We ran PBEsol on UOTe (space group P4/nmm) and found that its lattice constant a is 3.940 Å and its c-axis length is 7.391 Å. In experiments on it, a = 4.004, c = 7.491 Å (PbFCl type).
We ran r2SCAN on LaOH (112̄0) (space group R3̄m) (10.0 Å thin film) and found that its ionisation energy is 4.14 eV.
We ran r2SCAN on Mo-site Lu in MoP₂ (space group Cmc2₁) (1 in every 12 substituted) and found that its lattice constant a is 3.204 Å, its b is 11.27 Å, its c-axis length is 5.021 Å, its average of the 7 shortest interatomic distances from the doping site is 2.626 Å and its volumetric strain based on volume per atom is 2.398 %.
When Ge-site Rh in LiNbO3-type ZnGeO₃ (space group R3c) (doped with 25% rhodium) is calculated with DD-PBE0, the calculated widest gap in the density of states around EF is 1.744 eV, the calculated occupied-unoccupied gap is 1.660 eV, the total spin magnetic moment of the cell is 1 Bohr magnetons and the maximum atom-resolved spin moment is 0.628 Bohr magnetons.
When delafossite CuGaO₂ (101̄0) (space group R3̄m) (4.3 Å thin film) is calculated with vdW-DF2, the vacuum work function is 5.87 eV.
We ran SevenNet-0 (machine-learned potential) on a neutral vacant Se site (site 3 of 3) in ordered HfSnS₂.₅Se₁.₅ (space group Pm) (pure-element reservoirs, 24-atom supercell) (remark: doubtful: it includes the strain energy of another functional's geometry) and found that its energy of formation is 2.74 eV.
We ran PBEsol on Zr₂TiAu (110) (space group P4/mmm) (4.4 Å thin film) and found that its mean density of states in a window of roughly ±0.2 eV centred on EF is 1.485 states/eV per atom.
We ran PBEsol on a neutral vacant Rh site in ScHfRhZn (space group F4̄3m) (32 atoms per supercell) and found that its mean density of states in a window of roughly ±0.4 eV centred on EF is 0.745 states/eV per atom.
We ran PET-OMat-S (machine-learned potential) on Sn-site As in Sc₃RuCo₂Sn₃ (space group P6̄2m) (1 in every 9 substituted) and found that its energy of substitution is -0.63 eV.
When BaGa (100) (space group I4/mmm) (3.7 Å thin film) is calculated with PBEsol, the mean density of states in a window of roughly ±0.2 eV centred on EF is 1.471 states/eV per atom.
When ZnLaSn (space group I4/mmm) is calculated with vdW-DF-C09 (remark: doubtful), the mean density of states in a window of roughly ±0.4 eV centred on EF is 0.554 states/eV per atom.
We ran vdW-DF3-opt2 on a nanosheet of Tl₂HfSe₃ (space group P2₁/m) (number of layers: 2) and found that its ionisation energy is 4.08 eV.
We ran PBEsol on a neutral vacant Au site (6-fold site) in La₃Au₈In₃ (space group C2/m) (pure-element reservoirs, 28-atom supercell) and found that its energy of formation is 0.92 eV.
We ran r2SCAN+rVV10 on Fe substituting for Ge in Ni2Ge (space group P63/mmc) (1 in 12) and found that its mean density of states in a window of roughly ±0.4 eV centred on EF is 0.567 states/eV per atom, its degree of spin polarisation around EF is -10.26 %, its total spin magnetic moment of the cell is 5.436 Bohr magnetons and its maximum atom-resolved spin moment is 3.327 Bohr magnetons.
When pyrite PdN₂ (001) (9.7 Å thin film) is calculated with vdW-DF-C09, the vacuum work function is 4.39 eV.
We ran MACE-MPA-0 (machine-learned potential) on Ni-site Co (5-fold site) in La₂PtNi₃As₄ (space group C222) (1 in every 9 substituted) and found that its energy of substitution is 0.18 eV.
When Pb₂CdS₃ (100) (space group Imm2) (8.4 Å thin film) is calculated with LDA, the ionisation energy is 4.99 eV.
We ran r2SCAN on BaSr3Pd (space group Pm-3m) and found that its heat of formation is -0.28 eV per atom.
When Y-site Sr in CaY₂Al₉ (space group R3̄m) (1 in every 8 substituted) is calculated with PBEsol, the energy of substitution is 1.02 eV.
We ran PBEsol on a neutral vacant Au site in Rb₄AuICl₂ (space group P2/m) (32 atoms per supercell) and found that its total spin magnetic moment of the cell is 1 Bohr magnetons and its maximum atom-resolved spin moment is 0.017 Bohr magnetons.
When a neutral vacant Zr site in PbRu₂ZrO₆ (space group R3) (pure-element reservoirs, 40-atom supercell) is calculated with PBEsol (remark: doubtful), the energy of formation is 6.05 eV.
When a neutral vacant Sc site in ScBi₃O₆ (space group P2₁/c) (pure-element reservoirs, 40-atom supercell) is calculated with r2SCAN+rVV10, the energy of formation is 10.71 eV.
We ran evGW0@PBEsol on a neutral vacant S site (next to 2 Cd and 2 Mg) in MgCd₅S₂Te₄ (space group Cm) (24 atoms per supercell) and found that its calculated widest gap in the density of states around EF is 1.338 eV and its calculated occupied-unoccupied gap is 1.338 eV.
When a neutral vacant Cd site (next to 4 Te) in Cd₃Hg₃S₂Te₄ (space group Pm) (pure-element reservoirs, 24-atom supercell) is calculated with HSE06 (remark: doubtful: it includes the strain energy of another functional's geometry), the energy of formation is 2.93 eV.
When a neutral vacant Te site (next to 3 Ba and 3 La) in Ba₄La₃YTe₈ (space group R3̄m) (pure-element reservoirs, 32-atom supercell) is calculated with PET-MAD-S 1.6 (machine-learned potential), the energy of formation is 4.23 eV.
When Sc₂CoIn (110) (space group P4/mmm) (8.9 Å thin film) is calculated with LDA, the calculated band gap is 0.00 eV.
We ran r2SCAN on P-site Te (4-fold site) in LiP (space group P2₁/c) (1 in every 32 substituted) (remark: doubtful: the result may have an error that comes from the set-up or the analysis) and found that its average of the 2 shortest interatomic distances from the doping site is 2.584 Å.
When Al-site Ge in Sr₃Pt₄Al₄ (space group I4̄2m) (1 in every 12 substituted) is calculated with r2SCAN+SOC, the mean density of states in a window of roughly ±0.4 eV centred on EF is 0.396 states/eV per atom.
When YbH₂O₂Cl (010) (space group P2₁/m) (5.3 Å thin film) is calculated with r2SCAN, the vacuum work function is 7.06 eV.
When La-site Ba in orthorhombic perovskite LaGaO₃ (1 in every 8 substituted) is calculated with HSE06, the total spin magnetic moment of the cell is 1 Bohr magnetons.
We ran rVV10 on TlGeF₂Br (space group P2₁/m) and found that its effective mass of electrons is 0.67 m_e.
We ran rVV10 on Cl substituting for O (site 2 of 3) in Ba3Ru2O7 (space group I4/mmm) (14.3% Cl) and found that its mean density of states in a window of roughly ±0.4 eV centred on EF is 0.486 states/eV per atom, its degree of spin polarisation around EF is -31.52 %, its total spin magnetic moment of the cell is 3.221 Bohr magnetons and its maximum atom-resolved spin moment is 1.505 Bohr magnetons.